{"compound": "platinum antimonide (Pt7Sb)", "space_group": "Fm-3m, no. 225", "method": "GGA-PBEsol", "remark": "without LO-TO splitting", "highest Γ-point phonon frequency [cm⁻¹]": 187}
{"compound": "Mg2HgZnSe4", "space_group": "P-4m2", "method": "MS2", "remark": "doubtful: it includes the strain energy of another functional's geometry", "enthalpy of formation [eV atom⁻¹]": -0.88}
{"compound": "SrCoO6Br", "space_group": "P312, no. 149", "system": "ε_[0001] = +1%, uniaxial", "method": "TASK", "computed energy band gap [eV]": 1.52}
{"compound": "GePTe3", "space_group": "R-3, no. 148", "method": "rVV10", "remark": "doubtful", "lattice parameter c [Å]": 21.31, "longest Te bond length in the first coordination shell [Å]": 2.667}
{"compound": "Sr-La-Ag-Ga compound SrLaAg2Ga2", "space_group": "P-3m1, no. 164", "system": "ε_[11-20] = +1.2%, uniaxial", "method": "PET-OMAD-S (machine-learned potential)", "V/N [Å³ per atom]": 24.2}
{"compound": "pyrite-type SiN2", "system": "-1.2% equibiaxial strain in (001)", "method": "GFN1-xTB (tight binding)", "V/N [Å³ per atom]": 7.5}
{"compound": "Sc-Ni-Al compound Sc3NiAl4", "space_group": "Im-3m, no. 229", "method": "r²SCAN", "remark": "doubtful: it includes the strain energy of another functional's geometry", "energy of mixing ΔE_mix (reference states: ScAl and NiAl, both in space group Pm-3m) [meV atom⁻¹]": 198.4}
{"compound": "Ba-Sr-Zn-Ag compound BaSrZnAg", "space_group": "F-43m, no. 216", "method": "HISS", "computed energy band gap [eV]": 0.00}